PBEsol run on MgHgSeTe in P3m1 finished: enthalpy of formation = -0.5 eV atom⁻¹
HSE03 run on MoSrS3 in Pm-3m finished: calculated E_gap = 0.0 eV
PBEsol run on CoCr3 in Pm-3n finished: density of states N(E) averaged over approximately E_F ± 0.2 eV = 1.433 states/eV per atom, spin polarisation near the Fermi level = -9.09 %, Voigt–Reuss–Hill shear modulus = 132.2 GPa, VRH Young's modulus = 341.9 GPa, elastic stiffness constant C11 = 509.8 GPa, elastic stiffness constant C12 = 157.3 GPa
GFN1-xTB (tight binding) run on WMo3SSe7 in Pm (remark: doubtful: it relaxed to a cell whose proportions differ from the given one's by over 8%) finished: volume per atom = 19 A^3/atom
PBEsol run on Cr2Au2O7 in C2/m finished: enthalpy of formation = -1.1 eV atom⁻¹
HSE06 run on beta-Ga2Se3, -2% uniaxial strain along [001] finished: calculated lowest direct bandgap = 2.123 eV [experimental value: unstrained Ga2Se3 (β, Cc): band gap 1.98 eV (300 K, electrical)]
PBEsol run on Ca2Pt2Hg in Immm, on the lattice of Ca2Pt2Zn finished: bulk modulus K = 120 GPa
MACE-MPA-0 (machine-learned potential) run on TaZrSr2O6 in Fm-3m finished: bulk modulus K = 160 GPa
TPSS run on SnHf2GeO8 in Pmmm (remark: doubtful: it includes the strain energy of another functional's geometry) finished: E − E(Immm ordering) = 12.04 meV per atom
r²SCAN run on Ni2PtPdHf4Si4 in Pm finished: electron effective mass = 0.83 mₑ
HSE06 run on Al2Ir3Ta in P4/mmm finished: lowest Γ-point phonon frequency excluding acoustic modes (imaginary reported as negative) = 89.22 cm^-1
r²SCAN+rVV10+SOC run on Sn4Ga3AlSe4 in Pm, on the lattice of AlGa3Sn4Te4 finished: density of states N(E) averaged over approximately E_F ± 0.4 eV = 0.142 states/eV per atom